DFT results

Fe on Ga's site next to interstitial Be in wurtzite GaN (space group P63mc) (charge +1, spin 2, about Cs symmetry, nucleus: N with 1 Be at 1.65 Å, 3 Ga at 1.98 to 2.03 Å and 1 Fe at 2.19 Å, 2.19 Å from the atom with the most spin, mean of 2 alike) was studied in HSE06 (remark: the sign means little, as η is near 1), where its quadrupole coupling eQVzz/h of ¹⁴N equals -0.89 MHz and its field-gradient asymmetry η equals 0.96.
HI adsorbed on the Mo(110) surface with 2.3 preadsorbed EtCp ligands per nm² (slab area 1.75 × 10⁻¹⁴ cm² per cell) was studied in optB88-vdW//rev-vdW-DF2 (remark: the same calculation in rev-vdW-DF2 missed its lab check on clean surfaces; an adsorbed state may be short-lived; only a state on top of the layer, and a chemisorbed one may have been missed), where its adsorption energy (negative if bound) equals -0.37 eV.
the Al(C2H5)3* + CuI* → Al(C2H5)3I* + Cu* step on the (101) facet of θ-phase CuAl2 with Al/Cu termination was studied in RPBE//rev-vdW-DF2 (remark: only an estimate, as no saddle converged), where its activation barrier from the separately adsorbed reactants equals 1.27 eV.
the gas-phase ligand exchange Ru(CH3)Cp(CO)2 + GeH4 → RuHCp(CO)2 + GeH3CH3 was studied in ωB97X-D3(BJ), where its Ru-H distance (new bond in the first product) equals 1.58 Å, its Ru-H Mayer bond order (new bond in the first product) equals 0.82, its Hirshfeld charge on the Ru in the first product equals 0.26 e, its Ge-C distance (new bond in the second product) equals 1.95 Å, its Ge-C Mayer bond order (new bond in the second product) equals 1.06 and its Hirshfeld charge on the Ge in the second product equals 0.28 e.
Within r²SCAN on r²SCAN+rVV10 geometries, the reaction Ta-O + H2S → Ta-SH + H-O of one molecule with one Ta-O bond in amorphous Ta2O5 (at one 1.84 Å bond picked for a low transition state, with the attacked Ta bonded to 6 O, and the leaving O to 2 Ta at an angle of 141° to the bond) (remark: barely checked against measurements; a learned potential made the glass; other bonds change too; probably about 0.2 eV too low, to judge by coupled cluster on molecules; the search is unsure in glasses with a metal; the attacked bond doesn't fully break; a higher saddle may lie on the way) is found to have a transition-state energy (relative to the free gas and the empty glass) of 1.21 eV.
Within PBE0-D3(BJ)//ωB97X-D3(BJ), the reactant-complex minimum on the gas-phase potential energy surface for the oxidative addition RuCl2(CO)2 + CH3CH2I → Ru(C2H5)Cl2I(CO)2 (spin-zero state) (remark: not checked against measurements) is found to have an enthalpy at 298 K relative to the separated reactants of -95.5 kJ/mol.
N_O point defect close to the interface of amorphous Al2O3 on amorphous InGaZnO4 (within non-crystalline InGaZnO4, 2.5 Å from interface no. 1) was studied in r²SCAN (remark: one site in one model; a metastable level in HSE06; the glass itself may hold the carrier; the same calculation in HSE06 missed its lab check), where its transition level above valence band of amorphous InGaZnO4 (0/-1) equals 0.87 eV.
An F atom (bonded to 2 Hf of the surface) of reacted hexafluorobutadiene (split into C4F5 (on O) and F (on Hf)) on aminated monoclinic HfO2(001), with 3.8 bridging NH2 and 3.8 bridging OH per nm² (coverage 0.95 per nm²) was studied in PBEsol ΔSCF on r²SCAN+rVV10 geometries (remark: not checked against measurements; the surface is metastable, as it has a lower form; other products may be lower), where its core-level F 1s binding-energy shift (relative to F bonded to C in gaseous C4F6, F-C 1.35 Å) equals -4.30 eV.
Within PBEsol, antipolar orthorhombic (Pbca) HfO2 with Ag on 6.25% of the cation sites and compensating vacancies on 4.69% of the O sites (stress-free, one quasi-random Hf30Ag2O61 cell) (remark: not checked against measurements) is found to have an energy relative to the polar Pca21 phase of -11.9 meV per formula unit.
The band of the C-O stretch of CO bonded to three Cu (one mode per cell) at the reacting site after the step Mo(CO)6 → Mo(CO)5* + CO* on bare (111)-oriented Cu (computational cell 0.9 nm² in area) was studied in PBEsol (remark: not checked against measurements; the product may have lower forms), where its infrared intensity (per cell, field normal to the surface) equals 25 km/mol.
Within HSE06 on r²SCAN geometries, an O atom (bonded to 4 Zn; 2.82 Å from the defect) at an O vacancy holding one H (charge -1; as H on metal; the missing O was bonded to 1 In and 3 Zn; nearest metals Zn at 1.9 Å, Zn at 2.0 Å, Zn at 2.1 Å, In at 2.2 Å and Zn at 3.1 Å) in amorphous oxide of In and Zn in the atomic ratio 1:3 (remark: such values missed their lab check; a learned potential made the glass; it may ionize in a larger cell; metals trap two of the electrons, and in HSE06 such forms are almost never as stable as charge +1) is found to have a quadrupole coupling C_Q of ¹⁷O of 2.11 MHz.
Within r²SCAN, AlRh (space group Pm-3m, cubic) (tensile axis ∥ [100], all other σij = 0) (remark: past the first instability in r2SCAN) is found to have a distance between the Rh-Rh neighbours that the load stretches most (at 27.5% tensile strain) of 3.795 Å, a distance between the Rh-Rh neighbours that the load stretches most (at 30% tensile strain) of 3.869 Å, a distance between the Rh-Rh neighbours that the load stretches most (at 32.5% tensile strain) of 3.944 Å, a distance between the Rh-Rh neighbours that the load stretches most (at 35% tensile strain) of 4.018 Å, a distance between the Rh-Rh neighbours that the load stretches most (at 37.5% tensile strain) of 4.093 Å and a distance between the Rh-Rh neighbours that the load stretches most (at 40% tensile strain) of 4.167 Å.